At the r2SCAN+rVV10 level, In2BiSe (R-3m) shows a volume per atom of 27.3 A^3/atom.